First-principles data

AlN [P63mc], wurtzite structure, in uniaxial strain normal to (0001), lateral lattice held by r²SCAN → lowest phonon frequency (over a small supercell's wavevectors without the translations, negative if imaginary, at 15% tensile strain) 4.70 THz
CoSi2 [Fm-3m], fluorite-type structure, in compression along [111], other stresses relaxed by r²SCAN (remark: past the first instability in r2SCAN) → lowest phonon frequency (over a small supercell's wavevectors without the translations, negative if imaginary, at 8% compressive strain) -2.31 THz, lowest phonon frequency (over a small supercell's wavevectors without the translations, negative if imaginary, at 12% compressive strain) -4.37 THz, lowest phonon frequency (over a small supercell's wavevectors without the translations, negative if imaginary, at 18% compressive strain) -6.72 THz
Rh [Fm-3m], in compression along [111], other stresses relaxed by r²SCAN (remark: run without spin, though a magnetic state lies lower at the highest stress; past the first instability in r2SCAN) → lowest phonon frequency (over a small supercell's wavevectors without the translations, negative if imaginary, at 12% compressive strain) -2.41 THz, lowest phonon frequency (over a small supercell's wavevectors without the translations, negative if imaginary, at 14% compressive strain) -4.62 THz
NiSi [Pnma], MnP-type structure, axes b < a < c, in shear on (010) along [100], other stresses relaxed by r²SCAN → lowest phonon frequency (over a small supercell's wavevectors without the translations, negative if imaginary, at 14% shear strain) 3.77 THz
RuAl [Pm-3m], in hydrostatic tension by r²SCAN (remark: run without spin, though a magnetic state lies lower at the highest stress) → lowest phonon frequency (over a small supercell's wavevectors without the translations, negative if imaginary, at 8% mean linear strain) 1.95 THz, lowest phonon frequency (over a small supercell's wavevectors without the translations, negative if imaginary, at 10% mean linear strain) 1.75 THz
CaF2 [Fm-3m], fluorite-type structure, in shear on (111) along [11-2], other stresses relaxed by r²SCAN → lowest phonon frequency (over a small supercell's wavevectors without the translations, negative if imaginary, at 14% shear strain) 1.90 THz
WSi2 [I4/mmm], C11b structure, in biaxial tension in (110), equal strains in the plane, free along its normal by r²SCAN → lowest phonon frequency (over a small supercell's wavevectors without the translations, negative if imaginary, at 8% biaxial strain) 1.62 THz
SiC [P63mc], 4H polytype, in tension along [2-1-10], other stresses relaxed by r²SCAN → lowest phonon frequency (over a small supercell's wavevectors without the translations, negative if imaginary, at 22.5% tensile strain) 5.25 THz
Ir [Fm-3m], in tension along [221], other stresses relaxed by r²SCAN (remark: past the first instability in r2SCAN) → lowest phonon frequency (over a small supercell's wavevectors without the translations, negative if imaginary, at 7.5% tensile strain) -0.77 THz, lowest phonon frequency (over a small supercell's wavevectors without the translations, negative if imaginary, at 8.8% tensile strain) -1.66 THz
TiN [Fm-3m], in shear on (001) along [100], other stresses relaxed by r²SCAN → lowest phonon frequency (over a small supercell's wavevectors without the translations, negative if imaginary, at 24.5% shear strain) 2.52 THz
LiNbO3 [R3c], LiNbO3-type structure, in uniaxial strain normal to (11-20), lateral lattice held by r²SCAN → lowest phonon frequency (over a small supercell's wavevectors without the translations, negative if imaginary, at 7.5% tensile strain) 2.94 THz
InP [F-43m], in shear on (110) along [001], other stresses relaxed by r²SCAN → lowest phonon frequency (over a small supercell's wavevectors without the translations, negative if imaginary, at 26.2% shear strain) 1.36 THz
Ge [Fd-3m], in uniaxial strain normal to (100), lateral lattice held by r²SCAN → lowest phonon frequency (over a small supercell's wavevectors without the translations, negative if imaginary, at 27% tensile strain) 1.82 THz
Al [Fm-3m], under a constant hydrostatic pressure of 8 GPa, in tension along [111], other stresses relaxed, stress and strain counted from the hydrostatic state by r²SCAN → lowest phonon frequency (over a small supercell's wavevectors without the translations, negative if imaginary, at 15% tensile strain) 1.82 THz, lowest phonon frequency (over a small supercell's wavevectors without the translations, negative if imaginary, at 17.5% tensile strain) -0.48 THz
MoS2 [P63/mmc], 2H polytype, in tension along [2-1-10], other stresses relaxed by r2SCAN+rVV10 (remark: the structure may change to another form before the highest stress) → lowest phonon frequency (over a small supercell's wavevectors without the translations, negative if imaginary, at 16.2% tensile strain) 0.62 THz
C [Fd-3m], in shear on (111) along [1-10], other stresses relaxed by r²SCAN → lowest phonon frequency (over a small supercell's wavevectors without the translations, negative if imaginary, at 28% shear strain) 15.72 THz
Pt [Fm-3m], in shear on (111) along [-1-12], other stresses relaxed by r²SCAN (remark: a lower, probably false magnetic state was set aside) → lowest phonon frequency (over a small supercell's wavevectors without the translations, negative if imaginary, at 3.5% shear strain) 1.95 THz
Cu [Fm-3m], under a constant hydrostatic pressure of 8 GPa, in shear on (111) along [11-2], other stresses relaxed, stress and strain counted from the hydrostatic state by r²SCAN → lowest phonon frequency (over a small supercell's wavevectors without the translations, negative if imaginary, at 10.5% shear strain) 2.46 THz
La2O3 [P-3m1], A-type structure, in shear on (0001) along [-12-10], other stresses relaxed by r²SCAN (remark: the structure may change to another form before the highest stress; the indices depend on the axes' setting, which may be turned 180° about c from the usual one) → lowest phonon frequency (over a small supercell's wavevectors without the translations, negative if imaginary, at 38.5% shear strain) 1.07 THz